We ran r²SCAN-D4//PBE0-D3(BJ) on gaseous MoF2 and found that its energy of the broken-symmetry triplet relative to the quintet is 68.7 kJ/mol.

When gaseous RuI2 is calculated with ωB97M-V//PBE0-D3(BJ) (remark: spin-orbit coupling is treated only roughly), the energy of the broken-symmetry triplet relative to the quintet is 78.9 kJ/mol.

We ran PBE0-D3(BJ) on gaseous ReI3 and found that its energy of the broken-symmetry triplet relative to the quintet is 56.8 kJ/mol and its energy of the broken-symmetry singlet relative to the quintet is 83.9 kJ/mol.

We ran ωB97M-V//PBE0-D3(BJ) on gaseous RuO (remark: spin-orbit coupling is treated only roughly) and found that its energy of the broken-symmetry triplet relative to the quintet is 35.8 kJ/mol and its energy of the broken-symmetry singlet relative to the quintet is 59.4 kJ/mol.